Calculations on HgZn4Se2Te3 (R3m, rhombohedral) (uniaxially strained by +2.4% along [11-20]) with Stillinger-Weber (force field) yield an elastic strain energy of 2.876 meV per atom and an applied uniaxial stress (σ > 0 for tension) of 1.417 GPa.

Calculations on Hf2S2SeTe (P3m1, trigonal) with rVV10 yield a lowest zone-centre optic mode frequency (negative when imaginary) of 21.25 1/cm.

With MS-B86bl, we obtain for CoFe2Cu2 (P2/m, monoclinic) a mean density of states in a window of roughly ±0.4 eV centred on EF of 0.659 states/eV per atom, a spin polarization near the Fermi level of -52.48 % and a maximum atom-resolved spin moment of 2.749 Bohr magnetons.

With PBEsol, we obtain for Cs2PbBrI3 (Immm, orthorhombic) a mean high-frequency relative permittivity of 4.306 and a static refractive index n(0) averaged over directions of 2.075.

Calculations on YScS2 (P4/mmm, tetragonal) with PBEsol yield a volume of 18.8 A^3/atom.

With r2SCAN+D3(BJ), we obtain for NbPtMo2Se8 (Pmm2, orthorhombic) a mean density of states in a window of roughly ±0.4 eV centred on EF of 0.532 states/eV per atom.

Calculations on NaRbSe (P4/nmm, tetragonal) with r2SCAN yield an electron band mass of 0.28 m0.

Calculations on BaTiNb2O8 (P-3m1) (+3% uniaxial strain along [11-20], other dimensions held) with rev-vdW-DF2 yield an elastic strain energy of 6.238 meV per atom and an applied uniaxial stress (σ > 0 for tension) of 3.738 GPa.